{"formula": "Ge3SeS2", "sg": "P2_1/m", "case": "Se-on-S antisite (Se(S)), site 2e at 0.73 0.25 0.95, in the growth that favours it most", "xc": "r2SCAN+rVV10 with HSE06 band edges", "defect formation energy at mid-gap [eV]": -0.02}
{"formula": "SrMgP3O2N5", "sg": "P21/c", "case": "S on N's site, site 4e at 0.01 0.7 0.8, in the growth that favours it most", "xc": "r2SCAN with HSE06 band edges", "defect formation energy at mid-gap [eV]": 2.94}